1. hydroxylated anatase TiO2 (001) facet with 4.7 singly coordinated OH groups per nm², surface O atom (bonded to H and 2 Ti, and to Mo of the adsorbate; 1.3 Å below the adsorbate-free surface's top heavy atom) beside the adsorbed product of the step O-H* + MoO2Cl2 → O-MoO2Cl* + HCl, at a coverage of 0.78/nm²: r²SCAN+rVV10 (remark: the real surface's full reconstruction is left out; the product may have lower forms) bond length O-H 0.97 Å, shortest bond length O-Ti 2.24 Å, longest bond length O-Ti 2.26 Å, bond length O-Mo (to the adsorbate) 2.22 Å
2. aminated monoclinic HfO2(001), with 3.8 bridging NH2 and 3.8 bridging OH per nm², O atom (bonded to H and C; donating an H bond to O) of intact adsorbed acetic acid, coverage 0.95 per nm²: r²SCAN+rVV10 (remark: the surface is metastable, as it has a lower form; at best metastable, as a reacted form is lower; a bond of the surface opens) bond length O-H 0.98 Å, bond length O-C 1.40 Å, hydrogen-bond length from H to its acceptor (donated to O) 2.07 Å, height above the adsorbate-free surface's top heavy atom 1.6 Å
3. hydroxylated α-cristobalite SiO2(101) (single silanols, 4.9 OH/nm²), surface O atom (bonded to H, and to F of the adsorbate; accepting an H bond from O, donating an H bond to O; 1.0 Å above the adsorbate-free surface's top heavy atom) beside reacted F2 (split into F (on Si) and FHO (with OH from the slab, with no bond to the surface)), at a coverage of 0.61/nm²: r²SCAN+rVV10 (remark: other products may be lower) bond length O-H 0.99 Å, bond length O-F (to the adsorbate) 1.43 Å, hydrogen-bond length from H to its acceptor (accepted from O) 1.88 Å, hydrogen-bond length from H to its acceptor (donated to O) 1.76 Å
4. hydroxylated β-Ga2O3(010) (5.8 terminal OH/nm², 5.8 bridging OH/nm²), surface O atom (bonded to H and Ga; accepting 2 H bonds from O; 0.6 Å below the surface's top heavy atom; one of 2 alike): r²SCAN+rVV10 bond length O-H 0.96 Å, bond length O-Ga 1.89 Å, shortest hydrogen-bond length from H to its acceptor (accepted from O) 1.77 Å
5. clean NiAl(110), O atom (bonded to H and C, and to Al of the surface) of intact adsorbed MeOH, at a coverage of 1.08/nm²: r²SCAN+rVV10 bond length O-H 0.97 Å, bond length O-C 1.45 Å, bond length O-Al (to the surface) 2.00 Å, height above the adsorbate-free surface's top heavy atom 2.1 Å
6. clean Rh(111), O atom (bonded to H and C) of intact adsorbed HCOOH, at a coverage of 1.01/nm²: r²SCAN+rVV10 (remark: at best metastable, as a reacted form is lower) bond length O-H 1.01 Å, bond length O-C 1.30 Å, height above the adsorbate-free surface's top heavy atom 3.0 Å
7. clean Co(0001), O atom (bonded to H and C, and to Co of the surface) of intact adsorbed EtOH, at a coverage of 1.19/nm²: r²SCAN+rVV10 bond length O-H 0.97 Å, bond length O-C 1.45 Å, bond length O-Co (to the surface) 2.12 Å, height above the adsorbate-free surface's top heavy atom 2.3 Å
8. gaseous ethylene glycol, O atom (bonded to H and C; O-C 1.42 Å), free gas-phase molecule: r²SCAN+rVV10 bond length O-H 0.96 Å
9. hydroxylated alpha-phase Al2O3 (0001) with 15.3 × 10¹⁴ bridging OH groups per cm², surface O atom (bonded to H and 2 Al, and to Ge of the adsorbate; donating 2 H bonds to O; 0.1 Å above the adsorbate-free surface's top heavy atom) beside intact adsorbed GeH2, at a coverage of 0.73/nm²: r²SCAN+rVV10 bond length O-H 0.99 Å, shortest bond length O-Al 1.89 Å, longest bond length O-Al 2.07 Å, bond length O-Ge (to the adsorbate) 2.06 Å, shortest hydrogen-bond length from H to its acceptor (donated to O) 2.01 Å
10. hydroxylated (-111) face of monoclinic-phase ZrO2 bearing 4.5 bridging OH groups per square nanometer, O atom (in C6H17N2OZr; bonded to H and Zr, and to Zr of the surface) of the adsorbed product of the step O-Zr(NEtMe)3* + H2O → O-Zr(NEtMe)2(OH)* + HNEtMe (earlier: Zr(NEtMe)4 binds at O-H and loses NEtMe as HNEtMe), at a coverage of 0.75/nm²: r²SCAN+rVV10 (remark: the product may have lower forms) bond length O-H 0.96 Å, bond length O-Zr 2.09 Å, bond length O-Zr (to the surface) 2.25 Å, height above the adsorbate-free surface's top heavy atom 0.7 Å
11. Si(100)-(2×1), with one OH and one H on each dimer, and every OH on the same side of the row, surface O atom (bonded to H and Si, and to Al of the adsorbate; donating an H bond to O; level with the adsorbate-free surface's top heavy atom) beside intact adsorbed AlMe2(OiPr), coverage 0.85 per nm²: r²SCAN+rVV10 bond length O-H 0.98 Å, bond length O-Si 1.73 Å, bond length O-Al (to the adsorbate) 1.94 Å, hydrogen-bond length from H to its acceptor (donated to O) 2.04 Å
12. am-InGaZnO4 with a surface OH concentration of 6.9 per nm², surface O atom (bonded to H and Ga, and to Sn of the adsorbate; 0.8 Å below the adsorbate-free surface's top heavy atom) beside reacted Sn(NMe2)4 (turned into C8H25N4Sn (with H from the slab, on Ga and O)), at a coverage of 0.86/nm²: r²SCAN+rVV10 (remark: one small patch, and a learned potential made the glass; the surface is metastable, as it has a lower form; other products may be lower) bond length O-H 0.97 Å, bond length O-Ga 2.02 Å, bond length O-Sn (to the adsorbate) 2.10 Å
13. hydroxylated hexagonal La2O3(0001) with a surface OH concentration of 10.0 × 10¹⁴ cm⁻², surface O atom (bonded to H and 2 La, and to Mo of the adsorbate; donating an H bond to O; 0.3 Å below the adsorbate-free surface's top heavy atom) beside the adsorbed product of the step O-H* + MoO2Cl2 → O-MoO2Cl* + HCl, at a coverage of 0.83/nm²: r²SCAN+rVV10 (remark: one of several forms of this termination; the surface is metastable, as it has a lower form; the product may have lower forms) bond length O-H 0.97 Å, shortest bond length O-La 2.60 Å, longest bond length O-La 2.67 Å, bond length O-Mo (to the adsorbate) 2.08 Å, hydrogen-bond length from H to its acceptor (donated to O) 2.11 Å
14. gaseous formic acid (HCOOH), O atom (bonded to H and C), isolated molecule: r²SCAN+rVV10 bond length O-H 0.97 Å, bond length O-C 1.34 Å
15. adsorbate-free CoSi2(111) cut to expose an intact Si-Co-Si sandwich layer, O atom (in OH; bonded to H, and to Si and Co of the surface) of reacted CF3COOH (split into OH (on Co and Si) and C2F3O (on Co and Si)), at a coverage of 0.91/nm²: r²SCAN+rVV10 (remark: other products may be lower) bond length O-H 0.97 Å, bond length O-Si (to the surface) 1.71 Å, bond length O-Co (to the surface) 2.14 Å, height above the adsorbate-free surface's top heavy atom 1.3 Å
16. Si0.5Ge0.5(100)-(2×1), with one H on each dimer atom, O atom (in C3H7O2; bonded to H and C) of reacted EtCOOH (turned into C3H7O2 (with H from the slab, on Si)), coverage 0.82 per nm²: r²SCAN+rVV10 (remark: one random arrangement of the alloy; other products may be lower) bond length O-H 0.97 Å, bond length O-C 1.41 Å, height above the adsorbate-free surface's top heavy atom 1.4 Å
17. H/4H-SiC(0001) (1 ML, atop Si), O atom (in OH; bonded to H, and to Si of the surface; accepting an H bond from O) of reacted O2 (split into 2 × OH (with H from the slab, on Si)), at a coverage of 1.02/nm²: r²SCAN+rVV10 (remark: other products may be lower) bond length O-H 0.96 Å, bond length O-Si (to the surface) 1.66 Å, hydrogen-bond length from H to its acceptor (accepted from O) 2.14 Å, height above the adsorbate-free surface's top heavy atom 1.6 Å
18. bare NiSi(010), in the setting Pnma, whose b is the shortest axis, O atom (in OH; bonded to H, and to Si of the surface; donating an H bond to O) of reacted EtCOOH (split into C3H5O (on Ni and Si) and OH (on Si)), coverage 0.89 per nm²: r²SCAN+rVV10 (remark: the thin slab distorts; the surface is metastable, as it has a lower form; other products may be lower) bond length O-H 0.97 Å, bond length O-Si (to the surface) 1.65 Å, hydrogen-bond length from H to its acceptor (donated to O) 2.04 Å, height above the adsorbate-free surface's top heavy atom 1.7 Å
19. hydroxylated (0001) slab of wurtzite ZnO (bridging OH: 5.6 nm⁻²), surface O atom (bonded to H and 2 Zn; accepting an H bond from O; 0.1 Å above the adsorbate-free surface's top heavy atom) beside the adsorbed product of the step O-H* + Zr(NMe2)4 → O-Zr(NMe2)3* + HNMe2, at a coverage of 0.92/nm²: r²SCAN+rVV10 (remark: the slab has an unscreened polarization field; the product may have lower forms) bond length O-H 0.96 Å, shortest bond length O-Zn 2.08 Å, longest bond length O-Zn 2.11 Å, hydrogen-bond length from H to its acceptor (accepted from O) 1.73 Å